Simulation summary

Calculations on the reaction O-H* + PO(OMe)3 → O-PO(OMe)2* + MeOH (first ligand exchange) on α-cristobalite SiO2(101) with 4.9 single Si-OH groups per nm² (1.63 nm² simulation cell) with r2SCAN+rVV10 yield a new P-O bond length in the product of 1.56 Å.
Calculations on the reaction O-H* + PH3 → O-PH2* + H2 on amorphous Al2O3 with 7.2×10¹⁴ OH/cm² (1.11 nm² periodic slab model) with r2SCAN+rVV10 (remark: one patch of a glass that a learned potential made; other bonds change too; the slab has a lower form) yield a newly formed P-O bond length in the product of 1.61 Å.